Q: What does TASK give for a near-interfacial C_i defect in the SiO₂-on-4H-SiC(11̄00) structure (3.9 Å into the 4H-SiC from interface 1, bonded to 1 C + 2 Si at charge +2, bonded to 1 C + 3 Si at charge -2) (remark: one site in one model; the same calculation in HSE06 missed its lab check)?
A: The effective correlation energy U (charge +1) is 0.58 eV, the effective correlation energy U (charge 0) is 0.88 eV and the effective correlation energy U (charge -1) is 0.47 eV.

Q: What does LAK on r2SCAN geometries give for a Ga atom (bonded to 4 O; 2.96 Å from the defect) at an O vacancy (charge +2; the missing O was bonded to 2 Ga; nearest metals Ga at 2.4 Å, Ga at 2.7 Å, Ga at 3.0 Å, Ga at 3.3 Å and Ga at 3.5 Å) in non-crystalline Ga₂O₃ (remark: such values missed their lab check; a learned potential made the glass)?
A: The quadrupole coupling C_Q of ⁷¹Ga is -22.8 MHz.